Simulation summary

| formula | space group | system | method | remark | result |
|---|---|---|---|---|---|
| wurtzite gallium nitride | - | Li_{Ga}–Li_{i}, charge-state-specific ground-state geometry | DD-r2SCAN | not checked against measurements | lowest principal value of the elastic dipole tensor for q = +1, E_F = E_VBM (positive = expansive) 5.6 eV; intermediate principal value of the force dipole tensor (elastic dipole, positive for dilation of the crystal) in the +1 charge state, E_F at the valence band top 11.1 eV; maximum principal elastic dipole, charge +1, E_F − E_VBM = 0 (positive for expansion) 11.6 eV |
| monoclinic hafnia | - | In_{Hf}–Nb_{Hf}, charge-state-specific ground-state geometry | HSE | the supercell may bias an open shell's anisotropy; not checked against measurements | lowest principal value of the elastic dipole tensor for q = +1, E_F = E_VBM (positive = expansive) -4.8 eV; intermediate principal value of the force dipole tensor (elastic dipole, positive for dilation of the crystal) in the +1 charge state, E_F at the valence band top 1.8 eV; maximum principal elastic dipole, charge +1, E_F − E_VBM = 0 (positive for expansion) 2.7 eV |
| HfZrO4 | Pc | Y on Hf's site next to interstitial H, an ordered alloy, in its lowest form at each charge | HSE | not checked against measurements | algebraically smallest eigenvalue of P_ij, the elastic dipole tensor, in the 0 charge state (positive if the crystal expands) 7.6 eV; intermediate eigenvalue of the elastic dipole tensor in charge state 0 (positive for lattice expansion) 11.5 eV; elastic dipole tensor, max. principal value (q = 0, > 0 for expansion) 13.3 eV |
| zinc-blende CdTe | F-43m | Na on Cd's site next to a vacancy of Cd, in its lowest form at each charge | r²SCAN | not checked against measurements | lowest principal value of the elastic dipole tensor for q = -1, E_F = E_VBM (positive = expansive) -9.6 eV; intermediate principal value of the force dipole tensor (elastic dipole, positive for dilation of the crystal) in the -1 charge state, E_F at the valence band top -3.0 eV; maximum principal elastic dipole, charge -1, E_F − E_VBM = 0 (positive for expansion) -2.1 eV |
| diamond cubic Si | Fd-3m | Pt on Si's site next to interstitial O, in its lowest form at each charge | HSE | - | algebraically smallest eigenvalue of P_ij, the elastic dipole tensor, in the 0 charge state (positive if the crystal expands) -3.3 eV; intermediate eigenvalue of the elastic dipole tensor in charge state 0 (positive for lattice expansion) -0.7 eV; elastic dipole tensor, max. principal value (q = 0, > 0 for expansion) 21.6 eV |
| zinc-blende gallium phosphide | F-43m, cubic | Y_{Ga}–V_{Ga}, at the global minimum of its migration energy profile | GGA-PBEsol | not checked against measurements | lowest principal value of the elastic dipole tensor for q = -3, E_F = E_VBM (positive = expansive) -9.3 eV; intermediate principal value of the force dipole tensor (elastic dipole, positive for dilation of the crystal) in the -3 charge state, E_F at the valence band top 0.7 eV; maximum principal elastic dipole, charge -3, E_F − E_VBM = 0 (positive for expansion) 1.6 eV |
| zircon (ZrSiO4) | - | Al_{Si}–V_{O}, charge-state-specific ground-state geometry | r²SCAN | the supercell may bias an open shell's anisotropy; not checked against measurements | algebraically smallest eigenvalue of P_ij, the elastic dipole tensor, in the 0 charge state (positive if the crystal expands) 0.2 eV; intermediate eigenvalue of the elastic dipole tensor in charge state 0 (positive for lattice expansion) 1.0 eV; elastic dipole tensor, max. principal value (q = 0, > 0 for expansion) 7.0 eV |
| rock-salt zirconium nitride | - | In_{Zr}–V_{Zr}, at the global minimum of its migration energy profile | GGA-PBEsol | a rival form or path lies close; not checked against measurements | P_min, lowest principal value of the elastic dipole tensor P_ij (P > 0 for expansion) -3.3 eV; second-largest principal component of the elastic dipole tensor (positive if the defect expands the lattice) -1.5 eV; maximum eigenvalue of the elastic dipole tensor P_ij (positive = expansive) -1.5 eV |